A two-dimensional structure of Sn2ScBiSb2Te8 was studied in hybrid DFT (HSE06) (remark: doubtful), where its electron affinity χ equals 4.31 eV.
Within DFT (PBE), the (11-20) magnesium zirconium trioxide surface (R3c, #161) (5.3 Å thick film) is found to have an electron affinity χ of 2.13 eV.
Within PBE+D3(BJ), a two-dimensional structure of PbHgTe2 (R3m, #160) (layer count 2) (remark: doubtful) is found to have an electron affinity χ of 4.72 eV.
The (11-20) surface of Li2BiNbO6 (R-3) (7.9 Å film) was studied in DFT (PBE), where its electron affinity χ equals 6.04 eV.
Within PBE+D3(BJ), a two-dimensional structure of GaTeCl (Pnnm, #58) (layer count 3) is found to have an electron affinity χ of 4.27 eV.
the (11-20) CuPt-ordered In0.5Al0.5P surface (R3m, #160) (8.1 Å thick film) was studied in hybrid DFT (HSE06), where its electron affinity χ equals 3.78 eV.
Within DFT (r2SCAN), the (010) Ga2Al2P3As surface (Cm, #8) (9.8 Å thick film) is found to have an electron affinity χ of 4.40 eV.
the (11-20) ordered Sc0.5Al0.5N surface (P3m1, #156) (10.0 Å thick film) was studied in DFT (PBE), where its electron affinity χ equals 2.09 eV.
Within DFT (PBE), the (11-20) rhombohedral BiAlO3 surface (R3c, #161) (10.8 Å thick film) is found to have an electron affinity χ of 3.33 eV.
the (010) In2GaAsSb2 surface (Imm2, #44) (6.7 Å thick film) was studied in hybrid DFT (HSE06), where its electron affinity χ equals 4.39 eV.
Within SCAN, a two-dimensional structure of diarsenic triselenide is found to have an electron affinity χ of 4.38 eV.
A two-dimensional structure of carbon (R-3m, #166) (layer count 2) was studied in DFT (r2SCAN), where its electron affinity χ equals 4.31 eV. As measured, C (graphene, P6/mmm) has an electron affinity of 4.57 eV (monolayer graphene, nominal value).
A two-dimensional structure of 1T-platinum(IV) selenide (P-3m1, #164) (1 monolayer) was studied in DFT (r2SCAN), where its electron affinity χ equals 4.38 eV.
Within DFT-LDA, the (100) lanthanum silver oxysulfide surface (P4/nmm, #129) (8.1 Å thick film) is found to have an electron affinity χ of 3.13 eV.
A two-dimensional structure of BiSbSeTe2 (R3m, #160) (layer count 2) was studied in hybrid DFT (HSE06) (remark: doubtful), where its electron affinity χ equals 4.43 eV.
the (110) chalcopyrite CGSe surface (8.0 Å thick film) was studied in r2SCAN+D3(BJ), where its electron affinity χ equals 3.80 eV. As measured, CuGaSe2 (I-42d) has an electron affinity of 4 eV.
Within PBE+D3, the (100) Te5Se surface (P2, #3) (11.6 Å thick film) is found to have an electron affinity χ of 4.64 eV.
Within DFT (PBEsol), the (100) ordered AlP0.6Sb0.4 surface (I-4m2, #119) (8.1 Å thick film) is found to have an electron affinity χ of 4.37 eV.
Within HSE06@PBE, the (11-20) Mg3HgSTe3 surface (P3m1, #156) (4.5 Å thick film) is found to have an electron affinity χ of 2.97 eV.
The (11-20) surface of In2Al3As5 (R3m) (6.2 Å film) was studied in DFT (PBE), where its electron affinity χ equals 4.70 eV.
Within r2SCAN+D4, the (0001) hexagonal lanthanum trichloride surface (P6_3/m, #176) (8.6 Å thick film) is found to have an electron affinity χ of 2.89 eV.
the (110) zinc-blende Sn0.5Ge0.5 surface (H-terminated 6.6 Å slab) was studied in DFT (PBEsol), where its electron affinity χ equals 3.83 eV.
Within DFT-LDA, a two-dimensional structure of WMoS2Te2 (at an in-plane biaxial strain of +2.4%) is found to have an electron affinity χ of 4.22 eV.
the (010) AgTlSe surface (Pnma, #62) (9.2 Å thick film) was studied in DFT-LDA, where its electron affinity χ equals 3.96 eV.
Within hybrid DFT (HSE06), the (11-20) ordered AlP0.6As0.4 surface (R3m, #160) (5.9 Å thick film) (remark: doubtful: the step to a band edge, which was taken from another method's bands, may not hold here) is found to have an electron affinity χ of 4.98 eV.
Within DFT (PBE), a two-dimensional structure of AgInI4 (P2/m, #10) (layer count 2) is found to have an electron affinity χ of 4.96 eV.
A sheet of 1T-HfS2 (P-3m1) (4 layers) was studied in SCAN, where its electron affinity χ equals 5.26 eV.
the (010) ordered In0.5Ga0.5N surface (Cm, #8) (5.0 Å thick film) was studied in DFT (PBEsol), where its electron affinity χ equals 4.75 eV.
A two-dimensional structure of 2H-vanadium(IV) sulfide (P6_3/mmc, #194) (1 monolayer) was studied in PBE+D3(BJ), where its electron affinity χ equals 5.90 eV.
Within HSE06@PBE, a two-dimensional structure of ordered GaSe0.5S0.5 (P6_3mc, #186) (layer count 4) (remark: doubtful) is found to have an electron affinity χ of 3.37 eV.
the (110) chalcopyrite AISe surface (I-42d, #122) (8.8 Å thick film) was studied in LAK, where its electron affinity χ equals 4.42 eV.
A two-dimensional structure of Mo3Se2S4 was studied in DFT (PBE), where its electron affinity χ equals 4.08 eV.